| compound | system | method | remark | result |
|---|---|---|---|---|
| bilayer of ZrSSe (S-Zr-Se from the bottom) on GaSe sliding from AbbA BaC to AbbA CbA stacking | stacking order: bottom → top, anions: uppercase, in-plane lattices: strained to match | HSE06-D3(BJ) on r2SCAN+rVV10 geometries | not checked against measurements | electrostatic potential step change (top − bottom, in vacuum) 22.6 mV; half the magnitude of the change in 2D out-of-plane polarization on switching 0.100 pC/m |
| antiparallel bilayer of H-WTe2 on SnS2 sliding from AbC AcA to AbC BaB stacking | stacking order: bottom → top, anions: uppercase, in-plane lattices: strained to match | optB86b-vdW | not checked against measurements; rough, as the gap is nearly or fully closed | electrostatic potential step change (top − bottom, in vacuum) 62.1 mV; half the magnitude of the change in 2D out-of-plane polarization on switching 0.275 pC/m |
| CdI₂-type ZnCl₂ antiparallel bilayer on the sliding pathway from AbC AcB to AbC BaC | stacking sequence read from the bottom up, capital letters denote anions | r2SCAN+rVV10 | not checked against measurements | electrostatic potential step change (top − bottom, in vacuum) 5.0 mV; half the magnitude of the change in 2D out-of-plane polarization on switching 0.022 pC/m; interlayer BE 12.74 meV Å⁻²; 2D elastic coefficient C11 for an individual layer 47.6 N/m; 2D elastic coefficient C12 for an individual layer 17.4 N/m |